Calculated properties

r2SCAN+rVV10 predicts that AgSn2Sb2 (space group No. 12) has a field gradient Vzz (Ag) of -0.22 ×10²¹ V/m², a field gradient's asymmetry (Ag) of 0.06, a field gradient Vzz (Sn) of 4.07 ×10²¹ V/m², a field gradient's asymmetry (Sn) of 0.04, a field gradient Vzz (Sb) of 0.83 ×10²¹ V/m² and a field gradient's asymmetry (Sb) of 0.87.
r2SCAN+rVV10 gives Ta3SiTe6 (space group No. 62) a states at the Fermi level of 0.37 per eV per atom.